Calculated properties

ωB97M-V//ωB97X-D3(BJ) gives gaseous Mo(cod)(CO)2⁻ (anion of: dicarbonyl(1,5-cyclooctadiene)molybdenum) a spin multiplicity of the ground state of 2.